1. ordered BaZr<sub>0.5</sub>Ti<sub>0.5</sub>O<sub>3</sub> [No. 25], neutral oxygen self-interstitial (O<sub>i</sub>), 40-site supercell: DFT-PBEsol largest displacement magnitude among host-lattice atoms 0.683 Å
2. Na2MgSiO4 [Pc], neutral Mg interstitial, 32-atom cell: DFT-PBE largest displacement magnitude among host-lattice atoms 1.605 Å
3. Pt3Ga7 [Im-3m], neutral Pt interstitial, 40-atom cell: DFT-PBEsol largest displacement magnitude among host-lattice atoms 0.169 Å
4. zinc-blende MgTe, neutral copper interstitial (Cu<sub>i</sub>), 32-site supercell: DFT (LDA) largest displacement magnitude among host-lattice atoms 0.039 Å